DFT results

At the RPBE level, Cu self-diffusion along the coincidence interface of Cu(111) with Ti(0001) (domain matching at 4:3 surface unit cells, 30° twist, Ti carrying strains of -0.6% and -0.6%) (remark: the same calculation in r2SCAN missed its lab check; an idealized interface; may depend on the cell's width) shows a SIA formation energy of Cu of 1.51 eV.